* Hf5N4 (hafnium nitride) (I4/m), (100) face, d_slab = 10.6 Å: PBEsol density of states within about 0.2 eV of the Fermi level 0.482 states/eV per atom
* TaMo2 (P4/mmm), (110) surface, 9.0 Å film: WC (remark: doubtful) density of states within about 0.2 eV of the Fermi level 0.755 states/eV per atom
* Ti2Sn intermetallic (I4/mmm), (001) face, d_slab = 4.5 Å: r²SCAN density of states within about 0.2 eV of the Fermi level 1.566 states/eV per atom
* YZr3 intermetallic (P63/mmc), (0001) face, d_slab = 10.4 Å: r²SCAN density of states within about 0.2 eV of the Fermi level 1.209 states/eV per atom